Calculated properties

| formula | symmetry | system | functional | net moment [μB per atom] |
|---|---|---|---|---|
| NpBr3 | P63/m | (0001) surface, 6.5 Å film | PBEsol+SOC | 0.92 |